When Cu<sub>3</sub>VTe<sub>2</sub>Se<sub>2</sub> (space group Cmm2, #35) is calculated with DFT-r2SCAN, the isochoric specific heat at 298 K is 0.287 J/(g K).